With PBE+U, we obtain for orthorhombic SrGdFe2O5 [Pmc21] a formation energy of -2.6 eV/atom.

With PET-OMat-S (machine-learned potential), we obtain for antiperovskite Mn3GaC a formation energy of -0.2 eV/atom.